Computed values

trigonal NbWSe$_2$Te$_2$ (P3m1), +1% biaxial strain in the (0001) plane; rev-vdW-DF2; average volume per atom 24.1 A^3/atom
monoclinic VPtTe$_4$ (P2/m); SCAN; computed band gap 0.00 eV
CsLiZrF6 (P-31c); PET-MAD-S 1.6+D3(BJ) (machine-learned potential); average volume per atom 18.2 A^3/atom
orthorhombic CsKSb$_3$ (Fmmm); PBE0 (remark: doubtful); computed band gap 0.87 eV